| Formula | Symmetry | System | Functional | Net magnetic moment [μB per atom] |
|---|---|---|---|---|
| Na3MnH6 | R-3 | -2.4% biaxial strain in the (11-20) plane | r²SCAN | 0.2 |